Computed values

According to LAK on r²SCAN geometries, a Zn atom (bonded to 4 O; 3.88 Å from the defect) at an O vacancy (charge +2; the missing O was bonded to 2 Ga and 1 Zn; nearest metals Ga at 2.0 Å, Ga at 2.4 Å, Zn at 2.7 Å, Ga at 3.5 Å and Ga at 3.7 Å) in Ga-Zn-O in the amorphous phase (Ga:Zn at. ratio 1:1) (remark: such values missed their lab check; a learned potential made the glass) has a quadrupole coupling C_Q of ⁶⁷Zn of 28.4 MHz.
At the HSE06 on r²SCAN geometries level, a Zn atom (bonded to 4 O at 1.86 to 2.12 Å) in amorphous Ga-Zn oxide (Ga:Zn = 1:2) (defect-free, quenched sample 6) (remark: such values missed their lab check; a learned potential made the glass) shows a quadrupole coupling C_Q of ⁶⁷Zn of -37.2 MHz.
At the r2SCAN level, a Zn atom (with a share of the trapped electrons; neighbours O at 1.88, 2.04 and 2.27 Å; nearest metal In at 2.80 Å; 1.6 Å from the defect) at an O vacancy with one H 2.6 Å away (charge -1; as H on metal; the missing O was bonded to 2 In and 2 Zn; the metals nearest to the vacant site are Zn at 1.6 Å, In at 1.9 Å, In at 2.1 Å, Zn at 2.5 Å and Zn at 3.5 Å) in amorphous In-Ga-Zn-O (In:Ga:Zn = 2:1:1) (remark: such values missed their lab check; a learned potential made the glass; metals trap two of the electrons, and in HSE06 such forms are almost never as stable as charge +1; the sign means little, as η is near 1) shows a quadrupole coupling C_Q of ⁶⁷Zn of 25.9 MHz and a field-gradient asymmetry η of 0.95.
According to HSE06 on r²SCAN geometries, a Zn atom (bonded to 4 O and 1 H; to 4 O without the defect; 1.83 Å from the defect) at an O vacancy holding two H (charge 0; as two H on metals; the missing O was bonded to 3 In and 1 Zn; nearest metals In at 2.0 Å, Zn at 2.3 Å, In at 2.5 Å, In at 2.5 Å and Zn at 2.6 Å) in amorphous In-Ga-Zn-O (In:Ga:Zn = 2:1:3) (remark: such values missed their lab check; a learned potential made the glass) has a quadrupole coupling C_Q of ⁶⁷Zn of 17.7 MHz.
According to r2SCAN, a Zn atom (bonded to 4 O; 3.67 Å from the defect) at an O vacancy holding two H (charge 0; as two H on metals; the missing O was bonded to 4 Zn; nearest metals Zn at 1.8 Å, Zn at 2.1 Å, Zn at 2.4 Å, Zn at 2.8 Å and Ga at 3.4 Å) in amorphous In-Ga-Zn oxide (In:Ga:Zn = 1:3:6) (remark: such values missed their lab check; a learned potential made the glass) has a quadrupole coupling C_Q of ⁶⁷Zn of 27.5 MHz and a field-gradient asymmetry η of 0.51.
At the r2SCAN level, a Zn atom (bonded to 4 O; 3.76 Å from the defect) at interstitial H (charge -1; as H on metal; nearest metals Zn at 1.6 Å, Zn at 1.7 Å, Zn at 2.8 Å, Zn at 3.1 Å and Zn at 3.2 Å) in amorphous Ga-Zn oxide (Ga:Zn = 1:5) (remark: such values missed their lab check; a learned potential made the glass; usually not the lowest form at this charge; includes a lasting rearrangement of the glass) shows a quadrupole coupling C_Q of ⁶⁷Zn of 45.3 MHz and a field-gradient asymmetry η of 0.46.
At the LAK on r²SCAN geometries level, a Zn atom (bonded to 4 O; 3.60 Å from the defect) at an O vacancy holding one H (charge -1; as H on metal; the missing O was bonded to 4 In; nearest metals In at 2.0 Å, In at 2.5 Å, In at 2.5 Å, Ga at 2.7 Å and In at 3.2 Å) in amorphous In-Ga-Zn-O (In:Ga:Zn = 10:1:1) (remark: such values missed their lab check; a learned potential made the glass; it may ionize in a larger cell; metals trap two of the electrons, and in HSE06 such forms are almost never as stable as charge +1; includes a lasting rearrangement of the glass) shows a quadrupole coupling C_Q of ⁶⁷Zn of -16.2 MHz.
According to LAK on r²SCAN geometries, a Zn atom (bonded to 5 O; 3.95 Å from the defect) at interstitial H (charge +1; as a hydroxyl; nearest metals Zn at 2.4 Å, Ga at 2.6 Å, Zn at 2.6 Å, Zn at 2.7 Å and In at 2.8 Å) in amorphous In-Ga-Zn-O (In:Ga:Zn = 5:1:6) (remark: such values missed their lab check; a learned potential made the glass; the sign means little, as η is near 1) has a quadrupole coupling C_Q of ⁶⁷Zn of 15.1 MHz.
At the r2SCAN level, a Zn atom (bonded to 4 O; 3.43 Å from the defect) at an O vacancy with one H 3.4 Å away (charge -1; as H on metal; the missing O was bonded to 3 In and 1 Zn; the metals nearest to the vacant site are In at 1.7 Å, Zn at 2.0 Å, Zn at 2.2 Å, Zn at 2.7 Å and Zn at 3.0 Å) in In-Zn-O in the amorphous phase (In:Zn at. ratio 1:3) (remark: such values missed their lab check; a learned potential made the glass; it may ionize in a larger cell; metals trap two of the electrons, and in HSE06 such forms are almost never as stable as charge +1) shows a quadrupole coupling C_Q of ⁶⁷Zn of -8.6 MHz and a field-gradient asymmetry η of 0.70.
According to HSE06 on r²SCAN geometries, a Zn atom (bonded to 4 O at 1.88 to 2.24 Å) in amorphous In-Ga-Zn-O (In:Ga:Zn = 1:3:2) (defect-free quenched configuration #8) (remark: such values missed their lab check; a learned potential made the glass) has a quadrupole coupling C_Q of ⁶⁷Zn of 34.4 MHz.
At the LAK on r²SCAN geometries level, a Zn atom (bonded to 4 O; 3.89 Å from the defect) at an O vacancy holding one H (charge -1; as H on metal; the missing O was bonded to 3 In; nearest metals In at 1.9 Å, In at 2.0 Å, In at 2.7 Å, Zn at 3.0 Å and Zn at 3.1 Å) in In-Zn-O in the amorphous phase (In:Zn at. ratio 2:1) (remark: such values missed their lab check; a learned potential made the glass; it may ionize in a larger cell; metals trap two of the electrons, and in HSE06 such forms are almost never as stable as charge +1) shows a quadrupole coupling C_Q of ⁶⁷Zn of -30.1 MHz.
At the HSE06 on r²SCAN geometries level, a Zn atom (bonded to 4 O; 3.28 Å from the defect) at interstitial H (charge +1; as a hydroxyl; nearest metals Ga at 2.3 Å, Zn at 2.6 Å, Zn at 2.6 Å, Ga at 3.1 Å and Zn at 3.1 Å) in amorphous Ga-Zn oxide (Ga:Zn = 2:1) (remark: such values missed their lab check; a learned potential made the glass) shows a quadrupole coupling C_Q of ⁶⁷Zn of 22.7 MHz.
According to HSE06 on r²SCAN geometries, a Zn atom (neighbours O at 1.84, 1.90, 2.04 and 2.16 Å; nearest metal In at 3.00 Å; 3.02 Å from the defect) at interstitial H (charge +1; as a hydroxyl; nearest metals Zn at 2.5 Å, In at 2.7 Å, Zn at 3.0 Å, Zn at 3.1 Å and Ga at 3.4 Å) in InGaZnO₄ in a low-density amorphous state at 5.24 g/cm³ (remark: such values missed their lab check; a learned potential made the glass; includes a lasting rearrangement of the glass) has a quadrupole coupling C_Q of ⁶⁷Zn of 35.4 MHz and a field-gradient asymmetry η of 0.61.
At the r2SCAN level, a Zn atom (neighbours O at 1.97, 2.00 and 2.01 Å; H at 1.67 Å; nearest metal Zn at 3.29 Å; 1.67 Å from the defect) at an O vacancy holding two H (charge 0; as two H on metals; the missing O was bonded to 3 In and 1 Zn; nearest metals In at 2.1 Å, In at 2.1 Å, Zn at 2.3 Å, In at 2.5 Å and Zn at 2.9 Å) in amorphous In-Ga-Zn-O (In:Ga:Zn = 3:1:1) (remark: such values missed their lab check; a learned potential made the glass) shows a quadrupole coupling C_Q of ⁶⁷Zn of -9.6 MHz and a field-gradient asymmetry η of 0.83.
At the r2SCAN level, a Zn atom (bonded to 4 O at 1.90 to 1.97 Å) in amorphous In-Ga-Zn-O (In:Ga:Zn = 2:3:1) (defect-free quenched configuration #3) (remark: such values missed their lab check; a learned potential made the glass) shows a quadrupole coupling C_Q of ⁶⁷Zn of 24.0 MHz and a field-gradient asymmetry η of 0.56.
According to r2SCAN, a Zn atom (bonded to 4 O at 1.95 to 2.01 Å) in In-Zn-O in the amorphous phase (In:Zn at. ratio 1:5) (defect-free quenched configuration #3) (remark: such values missed their lab check; a learned potential made the glass) has a quadrupole coupling C_Q of ⁶⁷Zn of 19.8 MHz and a field-gradient asymmetry η of 0.21.
At the r2SCAN level, a Zn atom (bonded to 4 O at 1.92 to 2.04 Å) in In-Zn-O in the amorphous phase (In:Zn at. ratio 1:1) (defect-free quenched configuration #5) (remark: such values missed their lab check; a learned potential made the glass) shows a quadrupole coupling C_Q of ⁶⁷Zn of 21.3 MHz and a field-gradient asymmetry η of 0.80.
At the LAK on r²SCAN geometries level, a Zn atom (bonded to 5 O; to 4 O without the defect; 3.92 Å from the defect) at an O vacancy (charge 0; the missing O was bonded to 1 In and 3 Zn; nearest metals Zn at 1.7 Å, Zn at 1.8 Å, In at 2.2 Å, Zn at 2.7 Å and In at 3.0 Å) in In-Zn-O in the amorphous phase (In:Zn at. ratio 1:2) (remark: such values missed their lab check; a learned potential made the glass; it may ionize in a larger cell; includes a lasting rearrangement of the glass) shows a quadrupole coupling C_Q of ⁶⁷Zn of 18.6 MHz.
At the r2SCAN level, a Zn atom (bonded to 4 O at 1.93 to 2.01 Å) in amorphous In-Ga-Zn-O (In:Ga:Zn = 1:1:4) (defect-free quenched configuration #6) (remark: such values missed their lab check; a learned potential made the glass) shows a quadrupole coupling C_Q of ⁶⁷Zn of 15.2 MHz and a field-gradient asymmetry η of 0.81.
At the r2SCAN level, a Zn atom (bonded to 4 O at 1.93 to 2.00 Å) in amorphous In-Ga-Zn oxide (In:Ga:Zn = 1:4:1) (defect-free, quenched sample 4) (remark: such values missed their lab check; a learned potential made the glass) shows a quadrupole coupling C_Q of ⁶⁷Zn of -19.0 MHz and a field-gradient asymmetry η of 0.26.